{"compound": "P4O7Se", "space_group": "P-1", "method": "r²SCAN+rVV10 shifted to the HSE06 gap", "refractive index at long wavelengths": 1.82, "electronic permittivity": 3.30, "refractive index at 589 nm": 1.86, "birefringence at long wavelengths": 0.234, "birefringence at 589 nm": 0.266, "Abbe number": 28}
{"compound": "Yb(SeO3)F", "space_group": "P-1", "method": "DFT-HSE06", "theoretical least direct gap [eV]": 4.19}
{"compound": "Ge2S3I2", "space_group": "P-3", "method": "r²SCAN+rVV10", "formation energy [eV/atom]": -0.36}
{"compound": "LiMnHP2O7", "space_group": "P-1", "method": "r²SCAN+U", "volume [Å³/atom]": 10.7}
{"compound": "NiRuAl2", "space_group": "P4/mmm", "method": "DFT-r2SCAN", "states at the Fermi level [per eV per atom]": 0.33}
{"compound": "Sr2Pt4Sn3Bi", "space_group": "P-4m2", "method": "DFT-r2SCAN", "plasma frequency [eV]": 4.41, "rms Fermi velocity [×10⁵ m/s]": 6.39, "resistivity times mean free path [×10⁻¹⁶ Ω m²]": 17.0, "lowest plasma frequency [eV]": 2.51, "highest plasma frequency [eV]": 5.10, "resistivity times mean free path along best axis [×10⁻¹⁶ Ω m²]": 12.4}
{"compound": "MoPd9Au2", "space_group": "P4/mmm", "method": "DFT-r2SCAN", "mean Bader basin volume (Mo) [Å³]": 13.2, "mean Bader basin volume (Pd) [Å³]": 15.1, "mean Bader basin volume (Au) [Å³]": 17.5}
{"compound": "As4Se2S3", "space_group": "C2/c", "method": "r²SCAN+rVV10", "nearest neighbours (As–S) [Å]": 2.28, "nearest neighbours (As–Se) [Å]": 2.36}
{"compound": "YCoF6", "space_group": "C2", "method": "r²SCAN+U", "nearest neighbours (Co–F) [Å]": 1.90, "nearest neighbours (Y–F) [Å]": 2.17}
{"compound": "Y5Sn11", "space_group": "Immm", "method": "DFT-r2SCAN", "plasma frequency [eV]": 4.09, "rms Fermi velocity [×10⁵ m/s]": 6.73, "resistivity times mean free path [×10⁻¹⁶ Ω m²]": 21.7, "lowest plasma frequency [eV]": 2.50, "highest plasma frequency [eV]": 5.01, "resistivity times mean free path along best axis [×10⁻¹⁶ Ω m²]": 15.1}
{"compound": "AgPu2F8", "space_group": "C2/m", "method": "DFT-r2SCAN", "theoretical whole band gap of the insulating spin [eV]": 3.41}
{"compound": "K2YbBe2F8", "space_group": "R-3m", "method": "DFT-HSE06", "theoretical band gap [eV]": 3.32}
{"compound": "Ba2YCu2F11", "space_group": "P3_2", "method": "r²SCAN+U", "theoretical band gap [eV]": 3.32}
{"compound": "MnCo3H4", "space_group": "Pm-3m", "method": "DFT-r2SCAN", "mean Bader basin volume (Mn) [Å³]": 9.1, "mean Bader basin volume (Co) [Å³]": 9.9, "mean Bader basin volume (H) [Å³]": 3.2}
{"compound": "BaMnMoO6", "space_group": "P312", "method": "DFT-HSE06", "theoretical least direct gap [eV]": 3.43}
{"compound": "Na8Ti5O14", "space_group": "P-1", "method": "DFT-r2SCAN", "electrons per atom (filled shells, Ti 3d)": 2.0, "band centre from the valence band top (filled shells, Ti 3d) [eV]": -2.44, "electrons per atom (filled shells, O 2p)": 5.0, "band centre from the valence band top (filled shells, O 2p) [eV]": -1.66}
{"compound": "C14H13NO6Zn", "space_group": "P-1", "method": "r²SCAN+rVV10", "electrons per atom (filled shells, C 2p)": 2.7, "band centre from the valence band top (filled shells, C 2p) [eV]": -4.52, "electrons per atom (filled shells, O 2p)": 4.9, "band centre from the valence band top (filled shells, O 2p) [eV]": -3.18}
{"compound": "MoCr2Ge", "space_group": "P4_2/mmc", "method": "DFT-r2SCAN", "interband ε2 (0.5 eV)": 62, "interband ε2 (0.75 eV)": 43, "interband ε2 (1 eV)": 38, "interband ε2 (1.25 eV)": 34, "interband ε2 (1.5 eV)": 31, "interband ε2 (2 eV)": 24}
{"compound": "SrMo6Se4S4", "space_group": "P1", "method": "DFT-r2SCAN", "plasma frequency [eV]": 0.56, "rms Fermi velocity [×10⁵ m/s]": 1.38, "resistivity times mean free path [×10⁻¹⁶ Ω m²]": 236, "lowest plasma frequency [eV]": 0.43, "highest plasma frequency [eV]": 0.72, "resistivity times mean free path along best axis [×10⁻¹⁶ Ω m²]": 156}
{"compound": "CsPb(BF4)Cl2", "space_group": "P-4m2", "method": "DFT-r2SCAN", "energy above hull [meV/atom]": 21, "cohesive energy [eV/atom]": 4.38, "density [g/cm³]": 4.14, "formation energy with spin-orbit coupling [eV/atom]": -2.582}
{"compound": "TlDyTe2", "space_group": "R-3m", "method": "r²SCAN+rVV10 shifted to the HSE06 gap", "refractive index at 589 nm (across c)": 3.39, "refractive index at 589 nm (along c)": 3.46}
{"compound": "Cs4AgBr2Cl", "space_group": "P2/m", "method": "r²SCAN+rVV10 shifted to the HSE06 gap", "refractive index at long wavelengths": 1.80, "electronic permittivity": 3.22, "refractive index at 589 nm": 1.94, "birefringence at long wavelengths": 0.020, "birefringence at 589 nm": 0.086, "onset of direct absorption at 1 per μm [eV]": 2.71}
{"compound": "AgTi3S6", "space_group": "R-3", "method": "DFT-r2SCAN", "reflectance (450 nm) [%]": 27, "reflectance (550 nm) [%]": 36, "reflectance (633 nm) [%]": 32, "reflectance (650 nm) [%]": 34}
{"compound": "MoCrIr6", "space_group": "P4/mmm", "method": "DFT-r2SCAN", "plasma frequency [eV]": 6.00, "rms Fermi velocity [×10⁵ m/s]": 5.88, "resistivity times mean free path [×10⁻¹⁶ Ω m²]": 8.68, "lowest plasma frequency [eV]": 5.94, "highest plasma frequency [eV]": 6.04, "resistivity times mean free path along best axis [×10⁻¹⁶ Ω m²]": 8.58}